Simulation summary

Nb-doped β-Ga<sub>2</sub>O<sub>3</sub> (C2/m, 2.5% of Ga sites substituted, 9.5×10²⁰ cm⁻³), periodically repeated neutral dopants, site with 6 O neighbors and point symmetry m, r2SCAN lattice constants of the pristine host, no SOC / DFT-r2SCAN (remark: not checked against measurements; dopant states pin the Fermi level, so the carrier count is an estimate) / Nb character of the CBM: 6.1 % / minority-minus-majority spin splitting of the conduction band minimum (CBM): -0.015 eV
niobium-doped R3m InGaZnO<sub>4</sub> with a dopant concentration of 3.1×10²¹ cm⁻³ (25% of the gallium sites), crystalline, separate Ga and Zn layers, periodic dopants (q = 0, site sym. m), undoped r2SCAN cell, w/o SOC / HSE06 on r²SCAN geometries (remark: not checked against measurements; another form is close in energy, and other methods may prefer it) / Nb character of the CBM: 2.9 % / minority-minus-majority spin splitting of the conduction band minimum (CBM): 0.169 eV
heavily niobium-doped β-Ga<sub>2</sub>O<sub>3</sub> (C2/m) with dopants occupying 4.17% of the gallium sites (1.6×10²¹ atoms/cm³), periodically repeated neutral dopants, site with 6 O neighbors and point symmetry m, r2SCAN lattice constants of the pristine host, no SOC / HSE06 on r²SCAN geometries (remark: not checked against measurements; dopant states pin the Fermi level, so the carrier count is an estimate) / Nb character of the CBM: 5.2 % / minority-minus-majority spin splitting of the conduction band minimum (CBM): -0.012 eV
SnO2 (P42/mnm) with Nb on 6.25% of the Sn sites (1.7×10²¹ cm⁻³), periodic array of neutral dopants, at the undoped r2SCAN lattice, no spin-orbit coupling / DFT-r2SCAN (remark: not checked against measurements; dopant states pin the Fermi level, so the carrier count is an estimate) / Nb character of the CBM: 1.8 % / minority-minus-majority spin splitting of the conduction band minimum (CBM): 0.023 eV
heavily niobium-doped SnO<sub>2</sub> (P42/mnm) with 3.12% tin-site substitution (8.6×10²⁰ cm⁻³), periodic dopants in the neutral charge state, lattice vectors of the r2SCAN-relaxed undoped host, spin-orbit effects omitted / TASK on r²SCAN geometries (remark: not checked against measurements; dopant states pin the Fermi level, so the carrier count is an estimate) / Nb character of the CBM: 0.9 % / minority-minus-majority spin splitting of the conduction band minimum (CBM): 0.020 eV
InGaZnO4 (R3m) with Nb on 11.1% of the Zn sites (1.4×10²¹ cm⁻³), crystal with Ga and Zn in separate layers, periodic array of neutral dopants, at the undoped r2SCAN lattice, no spin-orbit coupling / LAK on r²SCAN geometries (remark: not checked against measurements) / Nb character of the CBM: 0.6 % / minority-minus-majority spin splitting of the conduction band minimum (CBM): 0.026 eV
Nb-substituted ZnO (P63mc, Zn-site dopant fraction 2.08%, dopant density 8.8×10²⁰ cm⁻³), periodic array of neutral dopants, at the undoped r2SCAN lattice, site symmetry m, no spin-orbit coupling / DFT-r2SCAN (remark: not checked against measurements; another form is close in energy, and other methods may prefer it) / Nb character of the CBM: 0.9 % / minority-minus-majority spin splitting of the conduction band minimum (CBM): 0.014 eV